Relaxed structures from a DFT study of the reaction MoO2I2* → MoOI2* + O* on Mo(321) precovered with 10.8 O per nm²

They can include metastable forms and reference structures, such as a clean host or a free molecule. Learned potentials proposed many of the starting structures, and made any amorphous part.

A slab (Mo66O12), relaxed in rev-vdW-DF2 with the first 30 atoms held:
78
Lattice="9.9571 0 0 -1.9914 11.1768 0 0 0 25" pbc="T T F"
Mo 0 0 6
Mo 7.966 1.863 6
Mo 5.974 3.726 6
Mo 3.983 5.588 6
Mo 1.991 7.451 6
Mo 0 9.314 6
Mo 2.987 0.532 6.841
Mo 0.996 2.395 6.841
Mo 8.961 4.258 6.841
Mo 6.97 6.121 6.841
Mo 4.978 7.983 6.841
Mo 2.987 9.846 6.841
Mo 5.974 1.065 7.683
Mo 3.983 2.927 7.683
Mo 1.991 4.79 7.683
Mo 0 6.653 7.683
Mo 7.966 8.516 7.683
Mo 5.974 10.379 7.683
Mo 8.961 1.597 8.525
Mo 6.97 3.46 8.525
Mo 4.978 5.322 8.525
Mo 2.987 7.185 8.525
Mo 0.996 9.048 8.525
Mo -0.996 10.911 8.525
Mo 3.983 0.266 9.366
Mo 1.991 2.129 9.366
Mo 0 3.992 9.366
Mo 7.966 5.854 9.366
Mo 5.974 7.717 9.366
Mo 3.983 9.58 9.366
Mo 6.975 0.789 10.204
Mo 4.978 2.652 10.195
Mo 2.981 4.523 10.189
Mo 0.996 6.403 10.2
Mo -0.978 8.249 10.183
Mo 6.99 10.119 10.214
Mo 0.026 10.662 11.048
Mo 0.001 1.343 11.077
Mo 7.975 3.189 11.082
Mo 5.985 5.023 11.064
Mo 3.995 6.903 11.062
Mo 2.016 8.789 11.065
Mo 2.977 1.871 11.901
Mo 0.96 3.749 11.94
Mo 8.953 5.624 11.904
Mo 6.976 7.443 11.881
Mo 4.999 9.308 11.924
Mo 4.999 0.015 11.984
Mo 3.928 4.196 12.738
Mo 2.025 6.136 12.721
Mo 8.088 9.797 12.675
Mo 8.031 0.501 12.754
Mo 6.02 2.342 12.755
Mo 0.074 8.08 12.757
Mo 0.96 1.188 13.633
Mo 6.793 4.875 13.583
Mo 4.879 6.685 13.551
Mo 2.952 8.627 13.646
Mo 1.057 10.537 13.6
Mo 8.842 3.119 13.666
O 5.26 3.542 14.239
O 3.218 5.375 14.236
Mo 7.769 7.18 14.214
O 7.285 10.829 14.219
O 7.312 1.667 14.271
Mo -0.176 5.657 14.277
O 1.277 7.247 14.299
Mo 5.894 9.165 14.355
Mo 3.727 1.966 14.528
Mo 1.702 3.775 14.558
Mo 5.875 0.036 14.713
O 2.339 0.593 15.021
O 0.253 2.493 15.044
O 4.407 7.952 14.99
O 2.372 9.924 15.061
O 5.142 10.338 15.742
O 5.007 1.253 15.809
O 2.877 3.154 15.853
